Simulation summary

HSE06 predicts that C₁₁H₉N₃O₄ in P2₁/m has a calculated smallest direct gap of 4.07 eV and a calculated E_g^SOC of 3.92 eV.
HSE06 gives TlAgFeBr₄ in I4̄ a calculated smallest direct gap of 3.49 eV and a calculated E_g^SOC of 3.41 eV.
HSE06 predicts that FrTa(PO4)2 in C2/m has a calculated smallest direct gap of 5.20 eV, a calculated E_g^SOC of 4.97 eV and a calculated lowest direct energy gap with spin–orbit effects of 5.10 eV.
HSE06 gives V₂SiO₅ in Fddd a calculated smallest direct gap of 3.09 eV.
HSE06 predicts that Bi₄MnS₇ in C2/m has a calculated smallest direct gap of 1.69 eV.
HSE06 gives TiO(SO4) in C2/c a calculated smallest direct gap of 4.31 eV and a calculated E_g^SOC of 4.31 eV.
r2SCAN+rVV10 predicts that GaSb₂Te₂Cl₄ in P1̄ has a calculated smallest direct gap of 0.99 eV and a calculated E_g^SOC of 0.69 eV.
r²SCAN predicts that Cs₃TeF₈ in I4̄2m has a calculated smallest direct gap of 0.61 eV and a calculated E_g^SOC of 0.52 eV.
HSE06 gives potassium strontium vanadate (KSrVO₄) in P2₁2₁2₁ a calculated smallest direct gap of 5.52 eV and a calculated E_g^SOC of 5.50 eV.
HSE06 gives NaMg₄V₃O₁₂ in I4̄2d a calculated smallest direct gap of 5.04 eV and a calculated E_g^SOC of 4.95 eV.
HSE06 predicts that K2FeIO6 in Fm-3m has a calculated smallest direct gap of 2.36 eV and a calculated E_g^SOC of 2.32 eV.
r²SCAN predicts that CsBeH₃ in C2/m has a calculated smallest direct gap of 4.97 eV.
HSE06 gives SrCu₂F₆ in C2/m a calculated smallest direct gap of 4.90 eV.
HSE06 gives C19H14N2O3 in P-1 a calculated smallest direct gap of 3.71 eV and a calculated E_g^SOC of 3.71 eV.
r2SCAN+rVV10 gives Sr₆Br₅Cl₇ in Amm2 a calculated smallest direct gap of 5.43 eV.
HSE06 gives La2MnSnSe5 in Cmc21 a calculated smallest direct gap of 1.02 eV and a calculated E_g^SOC of 0.94 eV.